Computed values

compound	space group	system	method	remark	result
Tm₂ReB₆	Pbam	(010) face, top layer B, then TmB and, on the other side, top layer B, then B	r2SCAN	-	mean surface energy 2.77 J/m²; mean tensile surface stress averaged over directions 1.0 N/m
Ni₄TiGeO₈	F4̄3m	(100) face, top layer a half-occupied layer of Ni₂O₄, then Ge, from the bulk band edges	HSE06	-	ionization energy 8.11 eV
Li2PdO2	Immm	Pd on Li's site	HSE06	-	transition level above valence band (+1/0) 1.17 eV; transition level below conduction band (+1/0) 2.03 eV; transition level above valence band (0/-1) 2.51 eV; transition level below conduction band (0/-1) 0.69 eV
wurtzite-stannite Cu2HgGeS4	Pmn21	La on Hg's site	r²SCAN with HSE06 band edges	-	transition level above valence band (+1/0) 1.18 eV; transition level below conduction band (+1/0) 0.01 eV
Al₄SiO₈	C2/m	interstitial Si	HSE06	-	transition level above valence band (+4/+2) 2.89 eV; transition level below conduction band (+4/+2) 3.74 eV; transition level above valence band (+2/0) 4.19 eV; transition level below conduction band (+2/0) 2.44 eV; transition level above valence band (0/-1) 5.87 eV; transition level below conduction band (0/-1) 0.76 eV
strontium metasilicate	P2₁2₁2₁	(001) face, top layer O, then Sr, from the bulk band edges	HSE06	-	ionization energy 6.83 eV
Cs₃B₆H₁₂Se₄Br	P6₃mc	Br-on-Se antisite defect, site 2b at 1/3 2/3 0.28	HSE06	-	transition level above valence band (+1/-1) 2.18 eV; transition level below conduction band (+1/-1) 3.44 eV
Pr5Si2O8(SeO3)3F	P-1	F on O's site, site 2i at 0.35 0.69 0.32, in the growth that favours it most	r²SCAN with HSE06 band edges	further charges may be stable	formation energy with Fermi level in mid gap 1.31 eV
LaPdSn	Pnma	(001) surface, ending in La over PdSn	r2SCAN	-	tensile surface stress averaged over directions 1.7 N/m
1T-TiTe2	P-3m1	-	r²SCAN+rVV10	-	states at Fermi level with spin-orbit coupling 0.44 per eV per atom
Ni0.875Cu0.125O	Fm-3m	random alloy	r²SCAN+U	-	formation energy -1.15 eV/atom
2H-tungsten telluride	-	interstitial W	r²SCAN+rVV10 with HSE06 band edges	-	unpaired electrons (charge +1) 1